Nb2SnReSe8 (Cm) / DFT (LDA) (remark: doubtful: it includes the strain energy of another functional's geometry) / energy of mixing ΔE_mix (reference states: Nb3ReSe8 and Sn3ReSe8, both in space group Cm): 29.24 meV atom⁻¹